DFT results

With r²SCAN, we obtain for Y3ZnGa3Sn2 (space group P-62m) a ⟨V_Bader⟩(Y) of 17.0 Å³, a ⟨V_Bader⟩(Zn) of 17.9 Å³, a ⟨V_Bader⟩(Ga) of 22.0 Å³ and a ⟨V_Bader⟩(Sn) of 32.4 Å³.
Calculations on SrCa4Se5 (space group C2/m) with r2SCAN+rVV10 yield a ⟨V_Bader⟩(Sr) of 18.6 Å³, a ⟨V_Bader⟩(Ca) of 13.9 Å³ and a ⟨V_Bader⟩(Se) of 38.5 Å³.
With r²SCAN, we obtain for SmPdAs (space group P6_3mc) a ⟨V_Bader⟩(Sm) of 18.2 Å³, a ⟨V_Bader⟩(Pd) of 21.0 Å³ and a ⟨V_Bader⟩(As) of 23.1 Å³.
With r²SCAN, we obtain for Sc3Ir4Sn (space group R-3m) a ⟨V_Bader⟩(Sc) of 9.4 Å³, a ⟨V_Bader⟩(Ir) of 22.4 Å³ and a ⟨V_Bader⟩(Sn) of 15.5 Å³.
Calculations on ScZrGe (space group P4/nmm) with r²SCAN yield a ⟨V_Bader⟩(Sc) of 12.7 Å³, a ⟨V_Bader⟩(Zr) of 18.7 Å³ and a ⟨V_Bader⟩(Ge) of 31.2 Å³.
Calculations on EuAl2Se4 (space group Cccm) with r2SCAN+rVV10 yield a ⟨V_Bader⟩(Eu) of 21.8 Å³, a ⟨V_Bader⟩(Al) of 6.0 Å³ and a ⟨V_Bader⟩(Se) of 36.4 Å³.
With r²SCAN, we obtain for Cm(OH)2Cl (space group P2_1/m) a mean atomic basin volume of curium from Bader analysis of 16.9 Å³, a ⟨V_Bader⟩(O) of 13.1 Å³, a ⟨V_Bader⟩(H) of 2.5 Å³ and a ⟨V_Bader⟩(Cl) of 27.0 Å³.
Calculations on Ag4InGa2 (space group P1) with r²SCAN yield a ⟨V_Bader⟩(Ag) of 18.7 Å³, a ⟨V_Bader⟩(In) of 19.6 Å³ and a ⟨V_Bader⟩(Ga) of 16.6 Å³.
Calculations on MgSeF6 (space group P21/c) with r²SCAN yield a ⟨V_Bader⟩(Mg) of 4.6 Å³, a ⟨V_Bader⟩(Se) of 9.3 Å³ and a ⟨V_Bader⟩(F) of 15.0 Å³.
With r2SCAN+rVV10, we obtain for Sr6As3P (space group P21/c) a ⟨V_Bader⟩(Sr) of 23.0 Å³, a ⟨V_Bader⟩(As) of 52.9 Å³ and a ⟨V_Bader⟩(P) of 45.3 Å³.
Calculations on YIr2Al10 (space group Cmcm) with r²SCAN yield a ⟨V_Bader⟩(Y) of 15.6 Å³, a ⟨V_Bader⟩(Ir) of 40.0 Å³ and a ⟨V_Bader⟩(Al) of 11.3 Å³.
Calculations on Fe3Si (space group Immm) with r²SCAN yield a ⟨V_Bader⟩(Fe) of 10.9 Å³ and a ⟨V_Bader⟩(Si) of 13.1 Å³.
With r²SCAN, we obtain for SrSi6N8 (space group Imm2) a ⟨V_Bader⟩(Sr) of 18.6 Å³, a ⟨V_Bader⟩(Si) of 4.4 Å³ and a ⟨V_Bader⟩(N) of 16.4 Å³.
Calculations on La4RuCd (space group F-43m) with r²SCAN yield a ⟨V_Bader⟩(La) of 28.9 Å³, a ⟨V_Bader⟩(Ru) of 29.6 Å³ and a ⟨V_Bader⟩(Cd) of 33.3 Å³.
With r²SCAN, we obtain for Ca2Pt3AgGa4 (space group P-4m2) a ⟨V_Bader⟩(Ca) of 13.9 Å³, a ⟨V_Bader⟩(Pt) of 27.1 Å³, a ⟨V_Bader⟩(Ag) of 20.3 Å³ and a ⟨V_Bader⟩(Ga) of 15.5 Å³.
With r2SCAN+rVV10, we obtain for TaSb (space group P4/nmm) a ⟨V_Bader⟩(Ta) of 16.9 Å³ and a ⟨V_Bader⟩(Sb) of 24.2 Å³.
With r²SCAN, we obtain for ScNb2Pt9 (space group P4/mmm) a ⟨V_Bader⟩(Sc) of 9.2 Å³, a ⟨V_Bader⟩(Nb) of 11.7 Å³ and a ⟨V_Bader⟩(Pt) of 17.3 Å³.
With r²SCAN, we obtain for SrZn2Sn2 (space group I4/mmm) a ⟨V_Bader⟩(Sr) of 20.6 Å³, a ⟨V_Bader⟩(Zn) of 20.7 Å³ and a ⟨V_Bader⟩(Sn) of 29.6 Å³.
With r²SCAN, we obtain for La2SbS5Br (space group Pnma) a ⟨V_Bader⟩(La) of 20.8 Å³, a ⟨V_Bader⟩(Sb) of 22.1 Å³, a ⟨V_Bader⟩(S) of 25.5 Å³ and a ⟨V_Bader⟩(Br) of 31.3 Å³.
Calculations on NiPtSn2 (space group P-3m1) with r²SCAN yield a ⟨V_Bader⟩(Ni) of 13.6 Å³, a ⟨V_Bader⟩(Pt) of 22.6 Å³ and a ⟨V_Bader⟩(Sn) of 19.1 Å³.
Calculations on LaHfAs2 (space group R-3m) with r²SCAN yield a ⟨V_Bader⟩(La) of 22.2 Å³, a ⟨V_Bader⟩(Hf) of 15.0 Å³ and a ⟨V_Bader⟩(As) of 29.3 Å³.
Calculations on C9H7ClN2O2 (space group P-1) with r2SCAN+rVV10 yield a ⟨V_Bader⟩(C) of 10.7 Å³, a ⟨V_Bader⟩(H) of 5.3 Å³, a ⟨V_Bader⟩(O) of 15.3 Å³, a ⟨V_Bader⟩(N) of 9.8 Å³ and a ⟨V_Bader⟩(Cl) of 30.5 Å³.
With r²SCAN, we obtain for ScPd9Zn2 (space group P4/mmm) a ⟨V_Bader⟩(Sc) of 9.7 Å³, a ⟨V_Bader⟩(Pd) of 16.3 Å³ and a ⟨V_Bader⟩(Zn) of 11.3 Å³.
Calculations on Sc2CoAs (space group P21/m) with r²SCAN yield a ⟨V_Bader⟩(Sc) of 11.5 Å³, a ⟨V_Bader⟩(Co) of 21.0 Å³ and a ⟨V_Bader⟩(As) of 26.0 Å³.
With r2SCAN+rVV10, we obtain for FrGdCdSe3 (space group Cmcm) a ⟨V_Bader⟩(Fr) of 42.4 Å³, a ⟨V_Bader⟩(Gd) of 17.6 Å³, a ⟨V_Bader⟩(Cd) of 20.1 Å³ and a ⟨V_Bader⟩(Se) of 37.6 Å³.
Calculations on Ta2MoPt (space group P4/mmm) with r²SCAN yield a ⟨V_Bader⟩(Ta) of 14.2 Å³, a ⟨V_Bader⟩(Mo) of 17.0 Å³ and a ⟨V_Bader⟩(Pt) of 21.0 Å³.
Calculations on Mg3Ga12Sn (space group P4/mmm) with r²SCAN yield a ⟨V_Bader⟩(Mg) of 6.2 Å³, a ⟨V_Bader⟩(Ga) of 21.2 Å³ and a ⟨V_Bader⟩(Sn) of 23.7 Å³.
Calculations on TeSe (space group P1) with r2SCAN+rVV10 yield a ⟨V_Bader⟩(Te) of 32.3 Å³ and a ⟨V_Bader⟩(Se) of 28.1 Å³.
Calculations on Ba6Au2I3Br (space group C2/m) with r2SCAN+rVV10 yield a ⟨V_Bader⟩(Ba) of 31.7 Å³, a ⟨V_Bader⟩(Au) of 49.6 Å³, a ⟨V_Bader⟩(I) of 54.1 Å³ and a ⟨V_Bader⟩(Br) of 40.2 Å³.
With r²SCAN, we obtain for monoclinic Y2O3 a ⟨V_Bader⟩(Y) of 12.5 Å³ and a ⟨V_Bader⟩(O) of 14.6 Å³.
Calculations on Cu3(TeO3)Cl3 (space group P-1) with r2SCAN+U yield a ⟨V_Bader⟩(Cu) of 12.0 Å³, a ⟨V_Bader⟩(O) of 13.1 Å³, a ⟨V_Bader⟩(Te) of 18.9 Å³ and a ⟨V_Bader⟩(Cl) of 26.9 Å³.
Calculations on MnP4O11 (space group P2_1/c) with r2SCAN+U yield a ⟨V_Bader⟩(Mn) of 9.9 Å³, a ⟨V_Bader⟩(P) of 3.0 Å³ and a ⟨V_Bader⟩(O) of 17.0 Å³.